First-principles data

With r2SCAN meta-GGA, we obtain for ScHfGe2 (Amm2) an average net Bader charge per Sc atom of 1.47 e, an average net Bader charge per Hf atom of 1.38 e and an average net Bader charge per Ge atom of -1.42 e.
With r2SCAN+rVV10, we obtain for Sc2ZrSb3 (I4/mmm) a CIELAB lightness of 72, an a* of -1, a CIELAB yellow-blue coordinate b* of -1 and a metric chroma C*ab of 2.
With r2SCAN+rVV10, we obtain for C10H10O2S2 (P21) a NN C–H separation of 1.08 Å, a C–C nearest-neighbor distance of 1.37 Å, a NN O–S separation of 1.45 Å and a NN C–S separation of 1.73 Å.
Calculations on Nb2WSe2S4 (Cm) with r2SCAN+rVV10 yield a mean atomic volume of 19.9 Å3/atom.
Calculations on ScRuGa (P-62m) with r2SCAN meta-GGA yield a Sc 3d electron count per atom (filled states) of 1.8, a band center ε_3d − EF of occupied Sc states of -1.93 eV, a Ru 4d electron count per atom (filled states) of 7.4, a band center ε_4d − EF of occupied Ru states of -1.97 eV, a Ga 4s electron count per atom (filled states) of 1.2 and a band center ε_4s − EF of occupied Ga states of -6.85 eV.
With r2SCAN shifted to the HSE06 gap + spin-orbit coupling, we obtain for Ca3UO6 (R-3) a refractive index perpendicular to the c axis at 589 nm of 1.91 and a refractive index for 589 nm light polarised parallel to the c-axis of 1.89.
With r2SCAN shifted to the HSE06 gap, we obtain for Na2Li(NH2)3 (P42/m) a lowest photon energy with direct absorption coefficient α_dir ≥ 1 μm⁻¹ of 4.19 eV, a theoretical blueshift of the absorption onset from the bandgap of 0.20 eV, a lowest photon energy with direct absorption coefficient α_dir ≥ 10 μm⁻¹ of 5.33 eV, an absorption coefficient at 589 nm from direct transitions of 0.00 per μm and an ideal PCE at 0.5 μm absorber thickness (direct transitions only) of 0.0 %.
Calculations on FeNiPt2 (P4/mmm) with r2SCAN + spin-orbit coupling yield a magneto-crystalline anisotropy energy density K_MCA of -2.54 MJ/m³, a MCA energy of -0.43 meV per magnetic atom and a spin magnetisation of 1.11 T.